First-principles data

CuHg2GaTe3S (Cm, no. 8) | DFT-HSE06 | computed band gap E_g 0.6 eV
Si7C (P-4m2) | DFT-HSE06 (remark: doubtful) | computed band gap E_g 0.3 eV
CaTaNO2 (I4/mcm) | DSH | computed band gap E_g 2.8 eV; vs lab value: CaTaNO2 (Pnma): optical gap = 2.48 eV (powder, 298 K, approximate absorption onset, UV-Vis reflectance)
KCaI2Br (P1), +3% biaxial strain in the (001) plane | DFT (LDA) | computed band gap E_g 3.6 eV
ordered Cd0.2Zn0.8S0.2Se0.8 (Imm2, no. 44) | DFT-HSE06 | computed band gap E_g 2.3 eV
ordered Sn0.5Ge0.5 (C2/m, no. 12), pressurized to 8 GPa | DFT-HSE06 | computed band gap E_g 0.6 eV
LiTl2AlF6 (Fm-3m) | mBJ | computed band gap E_g 5.7 eV
InGa2AsBi2 (I-4m2, no. 119), cell parameters taken from InGa2AsSb2 | DFT-HSE06 | computed band gap E_g 0.0 eV